Computed values

Ru-rich antiphase boundary formed on (1 0 0) between domains of CsCl-type RuAl displaced by 1/2[1 -1 1]
functional: r2SCAN + Landauer transport
remark: this method missed its lab check on pure metals' clean boundaries
specific resistance: 3.71 fΩ m²
mean electron reflection probability: 82.5 %
Landauer conductance per area: 0.2226 ×10¹⁵ S/m²

Σ5 (790)/(11 -3 0)[001] asymmetric tilt grain boundary in bcc W
functional: r2SCAN + Landauer transport
remark: this method missed its lab check
specific resistance: 1.54 fΩ m²
mean electron reflection probability (incident from the (790) grain): 55.1 %
mean electron reflection probability (incident from the (11 -3 0) grain): 58.1 %
Landauer conductance per area: 0.3663 ×10¹⁵ S/m²

hcp Ru(0001) / C54 TiSi2(001) junction, listed from the bottom up, matched at 3:1 surface cells, strained by up to 1%, close-packed rows parallel, with a the shortest axis and c the longest
functional: r2SCAN + Landauer transport
remark: this method missed its lab check on sharp joins of pure metals; an idealized interface
specific resistance: 1.65 fΩ m²
mean electron reflection probability (incident from the lower Ru): 79.3 %
mean electron reflection probability (incident from the upper TiSi2): 35.2 %
Landauer conductance per area: 0.3470 ×10¹⁵ S/m²

fcc Ir(111)/Ir(111) interface with 6.9 × 10¹⁴ Cl atoms/cm² between the two sides, listed from the bottom up, close-packed rows parallel, the two leads aligned
functional: PBEsol + Landauer transport
remark: the same calculation in r2SCAN missed its lab check on sharp joins of pure metals; an idealized interface
specific resistance: 0.860 fΩ m²
mean electron reflection probability: 62.0 %
Landauer conductance per area: 0.7204 ×10¹⁵ S/m²

the CsCl-type RhAl(110) / C11b WSi2(110) junction, listed from the bottom up, matched at 11:8 surface cells, strained by up to 2.1%, each crystal's close-packed rows turned from the last one's by 13°
functional: r2SCAN + Landauer transport
remark: this method missed its lab check on sharp joins of pure metals; an idealized interface; sensitive to the cell, as the crystal has few channels
specific resistance: 15.3 fΩ m²
mean electron reflection probability (incident from the lower RhAl): 88.3 %
mean electron reflection probability (incident from the upper WSi2): 61.9 %
Landauer conductance per area: 0.04895 ×10¹⁵ S/m²

Σ57 (227)[1-10] symmetric tilt grain boundary in CsCl-type RhAl
functional: LAK + Landauer transport
remark: the same calculation in r2SCAN missed its lab check on pure metals' clean boundaries
specific resistance: 2.74 fΩ m²
mean electron reflection probability: 54.1 %
Landauer conductance per area: 0.1977 ×10¹⁵ S/m²

asymmetric 43.2° grain boundary (5 -8 4)/(-10 -2 1) (Σ35) in fcc Al
functional: LAK + Landauer transport
remark: the same calculation in r2SCAN missed its lab check; a lower structure may exist
specific resistance: 0.374 fΩ m²
mean electron reflection probability (incident from the (5 -8 4) grain): 33.3 %
mean electron reflection probability (incident from the (-10 -2 1) grain): 35.5 %
Landauer conductance per area: 0.9190 ×10¹⁵ S/m²

Σ13 (31-40)[0001] symmetric tilt grain boundary in hcp Ru
functional: PBEsol + Landauer transport
remark: the same calculation in r2SCAN missed its lab check
specific resistance: 0.698 fΩ m²
mean electron reflection probability: 50.3 %
Landauer conductance per area: 0.7201 ×10¹⁵ S/m²

the Σ13 (431)[-111] symmetric tilt grain boundary in CsCl-type NiAl
functional: PBEsol + Landauer transport
remark: the same calculation in r2SCAN missed its lab check on pure metals' clean boundaries
specific resistance: 0.822 fΩ m²
mean electron reflection probability: 46.2 %
Landauer conductance per area: 0.5625 ×10¹⁵ S/m²

the asymmetric 41° grain boundary (1 -1 3)/(-2 -3 4) in MnP-type RhSi
functional: r2SCAN + Landauer transport
remark: this method missed its lab check on pure metals' clean boundaries; may not be converged
specific resistance: 4.28 fΩ m²
mean electron reflection probability (incident from the (1 -1 3) grain): 56.7 %
mean electron reflection probability (incident from the (-2 -3 4) grain): 61.8 %
Landauer conductance per area: 0.1385 ×10¹⁵ S/m²

the Σ61 (954)[-111] symmetric tilt grain boundary in fcc Cu
functional: PBEsol + Landauer transport
remark: the same calculation in r2SCAN missed its lab check; a lower structure may exist
specific resistance: 0.133 fΩ m²
mean electron reflection probability: 13.0 %
Landauer conductance per area: 0.9826 ×10¹⁵ S/m²

the Σ13 (510)[001] symmetric tilt grain boundary in fcc Rh
functional: PBEsol + Landauer transport
remark: the same calculation in r2SCAN missed its lab check
specific resistance: 0.344 fΩ m²
mean electron reflection probability: 44.8 %
Landauer conductance per area: 1.302 ×10¹⁵ S/m²

the bcc Mo(110) / 7.1 C atoms per nm² / bcc W(110) junction, listed from the bottom up, strained by up to 0.3%, close-packed rows parallel
functional: LAK + Landauer transport
remark: the same calculation in r2SCAN missed its lab check on sharp joins of pure metals; an idealized interface; a lower structure may exist
specific resistance: 1.16 fΩ m²
mean electron reflection probability (incident from the lower Mo): 61.3 %
mean electron reflection probability (incident from the upper W): 38.5 %
Landauer conductance per area: 0.4307 ×10¹⁵ S/m²

Σ5 (310)[001] symmetric tilt grain boundary in C11b WSi2
functional: PBEsol + Landauer transport
remark: the same calculation in r2SCAN missed its lab check on pure metals' clean boundaries; sensitive to the cell, as the crystal has few channels; may not be converged
specific resistance: 8.78 fΩ m²
mean electron reflection probability: 54.7 %
Landauer conductance per area: 0.06228 ×10¹⁵ S/m²

the bcc W(001) / 4 atomic planes of rock-salt TiN(001) / bcc W(001) junction, listed from the bottom up, strained by up to 2.9%, close-packed rows parallel
functional: LAK + Landauer transport
remark: the same calculation in r2SCAN missed its lab check on sharp joins of pure metals; an idealized interface
specific resistance: 7.72 fΩ m²
mean electron reflection probability: 86.2 %
Landauer conductance per area: 0.1117 ×10¹⁵ S/m²

Σ77 (8-23)[11-2] symmetric tilt grain boundary in CsCl-type IrAl
functional: r2SCAN + Landauer transport
remark: this method missed its lab check on pure metals' clean boundaries; may not be converged
specific resistance: 6.18 fΩ m²
mean electron reflection probability: 65.9 %
Landauer conductance per area: 0.1066 ×10¹⁵ S/m²

the fcc Cu(111) / Y-terminated C15 Al2Y(111) junction, listed from the bottom up, matched at 19:4 surface cells, strained by up to 0.4%, each crystal's close-packed rows turned from the last one's by 23°
functional: PBEsol + Landauer transport
remark: the same calculation in r2SCAN missed its lab check on sharp joins of pure metals; an idealized interface
specific resistance: 1.63 fΩ m²
mean electron reflection probability (incident from the lower Cu): 72.2 %
mean electron reflection probability (incident from the upper Al2Y): 29.0 %
Landauer conductance per area: 0.3093 ×10¹⁵ S/m²

fcc Rh(111) / δ-Ni2Si(010) junction, listed from the bottom up, matched at 11:2 surface cells, strained by up to 1.7%, each crystal's close-packed rows turned from the last one's by 1°
functional: LAK + Landauer transport
remark: the same calculation in r2SCAN missed its lab check on sharp joins of pure metals; an idealized interface
specific resistance: 1.12 fΩ m²
mean electron reflection probability (incident from the lower Rh): 78.7 %
mean electron reflection probability (incident from the upper Ni2Si): 28.3 %
Landauer conductance per area: 0.4761 ×10¹⁵ S/m²

C11b MoSi2 (314) twin boundary
functional: r2SCAN + Landauer transport
remark: this method missed its lab check on pure metals' clean boundaries; sensitive to the cell, as the crystal has few channels; may not be converged
specific resistance: 13.1 fΩ m²
mean electron reflection probability: 62.9 %
Landauer conductance per area: 0.04806 ×10¹⁵ S/m²

the (21-33) twin boundary in hcp Hf
functional: PBEsol + Landauer transport
remark: the same calculation in r2SCAN missed its lab check
specific resistance: 2.18 fΩ m²
mean electron reflection probability: 54.1 %
Landauer conductance per area: 0.2479 ×10¹⁵ S/m²

Ta-terminated rock-salt TaN(111) / Si-terminated fluorite CoSi2(111) junction, listed from the bottom up, matched at 13:9 surface cells, strained by up to 0.3%, each crystal's close-packed rows turned from the last one's by 14°
functional: PBEsol + Landauer transport
remark: the same calculation in r2SCAN missed its lab check on sharp joins of pure metals; an idealized interface
specific resistance: 1.93 fΩ m²
mean electron reflection probability (incident from the lower TaN): 78.8 %
mean electron reflection probability (incident from the upper CoSi2): 57.9 %
Landauer conductance per area: 0.3551 ×10¹⁵ S/m²

D022 Al3Nb(112) / 7.3 F atoms per nm² / D022 Al3Nb(112) junction, listed from the bottom up, close-packed rows parallel, the two leads aligned
functional: r2SCAN + Landauer transport
remark: this method missed its lab check on sharp joins of pure metals; an idealized interface; sensitive to the cell, as the crystal has few channels; a lower structure may exist
specific resistance: 14.3 fΩ m²
mean electron reflection probability: 58.9 %
Landauer conductance per area: 0.04127 ×10¹⁵ S/m²

Σ57 (558)[1-10] symmetric tilt grain boundary in bcc Ta
functional: PBEsol + Landauer transport
remark: the same calculation in r2SCAN missed its lab check; may depend on the cell's size
specific resistance: 0.550 fΩ m²
mean electron reflection probability: 49.3 %
Landauer conductance per area: 0.8972 ×10¹⁵ S/m²

C40-TaSi2(0001)/O (6.7 nm⁻²)/C40-TaSi2(0001) structure, listed from the bottom up, close-packed rows parallel
functional: PBEsol with spin–orbit coupling + Landauer transport
remark: the same calculation in r2SCAN missed its lab check on sharp joins of pure metals; an idealized interface; a lower structure may exist
specific resistance: 6.05 fΩ m²
mean electron reflection probability: 67.2 %
Landauer conductance per area: 0.1111 ×10¹⁵ S/m²